Pd6AuAl2 intermetallic [Fmmm]; r2SCAN meta-GGA; colour CIELAB (L*): 81; colour CIELAB (a*): 1; colour CIELAB (b*): 6; colour CIELAB (C*): 6
As2Ni8Si [C2/m]; r2SCAN meta-GGA; colour CIELAB (L*): 78; colour CIELAB (a*): 1; colour CIELAB (b*): 9; colour CIELAB (C*): 9
Mg3Au4Al2 intermetallic [C2/m]; r2SCAN meta-GGA; colour CIELAB (L*): 87; colour CIELAB (a*): 2; colour CIELAB (b*): -2; colour CIELAB (C*): 2
Y3Ag4In2 [C2/m]; r2SCAN meta-GGA; colour CIELAB (L*): 77; colour CIELAB (a*): 2; colour CIELAB (b*): 15; colour CIELAB (C*): 15
CaMgZn [Pnma]; r2SCAN meta-GGA; colour CIELAB (L*): 91; colour CIELAB (a*): -2; colour CIELAB (b*): 7; colour CIELAB (C*): 7
La2Au4Al3 [Cmce]; r2SCAN meta-GGA; colour CIELAB (L*): 83; colour CIELAB (a*): 0.00; colour CIELAB (b*): 5; colour CIELAB (C*): 5
Ca4AgIn3 intermetallic [P4/mmm]; r2SCAN meta-GGA; colour CIELAB (L*): 80; colour CIELAB (a*): 8; colour CIELAB (b*): 6; colour CIELAB (C*): 10
lanthanum yttrium sulfide (La3YS4) [C2/m]; r2SCAN meta-GGA; colour CIELAB (L*): 69; colour CIELAB (a*): 19; colour CIELAB (b*): 22; colour CIELAB (C*): 29
Mg3CuAu12 [P4/mmm]; r2SCAN meta-GGA; colour CIELAB (L*): 82; colour CIELAB (a*): 12; colour CIELAB (b*): 10; colour CIELAB (C*): 15
Ca2Pd5Zn5 intermetallic [Pmmm]; r2SCAN meta-GGA; colour CIELAB (L*): 83; colour CIELAB (a*): 3; colour CIELAB (b*): 9; colour CIELAB (C*): 9
strontium calcium nickel boride (Sr2CaNi7B2) [R-3m]; r2SCAN meta-GGA; colour CIELAB (L*): 77; colour CIELAB (a*): 0.00; colour CIELAB (b*): 6; colour CIELAB (C*): 6
Ba2Pt6GaSi [R-3m]; r2SCAN meta-GGA; colour CIELAB (L*): 76; colour CIELAB (a*): 2; colour CIELAB (b*): -3; colour CIELAB (C*): 3